Computed values

compound  space group  system  theory  result
Ga₂Ni₃Sb₂  C2/m  -  GGA-PBE  density of electronic states g(E) within roughly 0.2 eV on either side of the Fermi level 0.468 states/eV per atom
NiPtMnFe₃  P4mm  (110) face, 5.4 Å thick film  r²SCAN  density of electronic states g(E) within roughly 0.2 eV on either side of the Fermi level 0.712 states/eV per atom; spin polarization around the Fermi energy -60.63 %; maximum spin magnetic moment on a single atom 3.935 μB
CrMoSiGe  P2₁  (001) face, 9.7 Å thick film  GGA-PBEsol  density of electronic states g(E) within roughly 0.2 eV on either side of the Fermi level 0.678 states/eV per atom; spin polarization around the Fermi energy 14.11 %; maximum spin magnetic moment on a single atom 2.012 μB
alpha-Ta₂C  -  (101̄0) face, 10.7 Å thick film  GGA-PBEsol  density of electronic states g(E) within roughly 0.2 eV on either side of the Fermi level 0.706 states/eV per atom
SnCoRu₂  Fm3̄m  (110) face, 4.3 Å thick film  GGA-PBEsol  density of electronic states g(E) within roughly 0.2 eV on either side of the Fermi level 1.591 states/eV per atom; spin polarization around the Fermi energy -4.19 %; maximum spin magnetic moment on a single atom 1.546 μB
TiS  -  (11-20) film, about 8 Å thick, with Se for the outermost S  r²SCAN  density of electronic states g(E) within roughly 0.2 eV on either side of the Fermi level 0.339 states/eV per atom; spin polarization around the Fermi energy 40.41 %; maximum spin magnetic moment on a single atom 1.184 μB
CdI2-type CoO₂  -  -  r2SCAN+rVV10  density of electronic states g(E) within roughly 0.2 eV on either side of the Fermi level 0.664 states/eV per atom; Fermi-surface average of vF 1.802 10⁵ m/s; spin polarization around the Fermi energy -94.83 %; maximum spin magnetic moment on a single atom 0.700 μB
TaW2  Fmmm  (001) surface, 13.5 Å film  r²SCAN  density of electronic states g(E) within roughly 0.2 eV on either side of the Fermi level 0.578 states/eV per atom